Calculated properties

Calculations on the reactant complex of the gas-phase protolysis Ir(CH2CHCHCH2)Cp + HCl → Ir(CH2CHCHCH2)Cl + CpH (singlet) with ωB97X-D3(BJ) yield a r(Ir–C) of the scissile bond of 2.20 Å, a MBO of the Ir–C bond that breaks in the reaction of 2.13, a r(H–Cl) of the scissile bond of 1.32 Å, a MBO of the H–Cl bond that breaks in the reaction of 0.86, an Ir–Cl distance (bond formed in the reaction) of 3.69 Å and a MBO(Ir–Cl) for the bond formed during the reaction of 0.04. Calculations on the reactant complex of the gas-phase protolysis Ir(cod)Cp + HI → Ir(cod)I + CpH (singlet; cod: 1,5-cyclooctadiene) with ωB97X-D3(BJ) yield a r(Ir–C) of the scissile bond of 2.20 Å, a MBO of the Ir–C bond that breaks in the reaction of 1.99, a r(H–I) of the scissile bond of 1.64 Å, a MBO of the H–I bond that breaks in the reaction of 0.87, an Ir–I distance (bond formed in the reaction) of 4.14 Å and a MBO(Ir–I) for the bond formed during the reaction of 0.04.